{"compound": "O8 Si2 Ti1 Zr1", "space_group": "P-4m2", "method": "SevenNet-l3i5 (machine-learned potential)", "energy of mixing ΔE_mix (reference states: TiSiO4 and ZrSiO4, both in space group F-43m) [meV/atom]": 4.315}